| Formula | System | Theory | Remark | Nitrogen 1s electron binding energy below the Fermi level after calibration against a single experimental peak [eV] | N 1s relative binding energy (substrate line set to zero) [eV] |
|---|---|---|---|---|---|
| θ-TaN(0001), with a full layer of NH in the places of the next N | surface N atom (bonded to H and 3 Ta; level with the surface's top heavy atom; one of 12 alike) | PBEsol ΔSCF on r²SCAN+rVV10 geometries | its lab check passed, but had no case like this; an idealized termination; the slab is probably too thin, so it may be 0.4 eV off | 396.64 | -1.58 |